Within DFT-r2SCAN, Sm2SiO4Se (space group Pbcm) is found to have a DOS effective mass m_d* of the conduction band of 2.3 mₑ, a N_C (300 K) of 8.6e+19 per cm³, an energy of the next conduction band above the lowest one of 0.04 eV, a valence-band hole effective mass of 0.97 mₑ, a m*_DOS,h of 7.1 mₑ and a VB effective density of states at room temperature of 4.8e+20 per cm³. KMgRhCl6 (space group #149) was studied in r2SCAN+rVV10, where its band gap pressure coefficient equals -12.3 meV/GPa, its calculated bandgap volume deformation potential α_V equals 0.27 eV, its calculated logarithmic volume derivative of the minimum direct bandgap equals -0.03 eV and its B equals 21.6 GPa.